DFT results

HSE06 gives Na2Hg(CO3)2 (space group R-3, rhombohedral) a formation energy from the elements of -1.41 eV per atom.
PBE predicts that Ta3W2Si3 (space group P63/mcm) has an average volume per atom of 15.5 Å3/atom.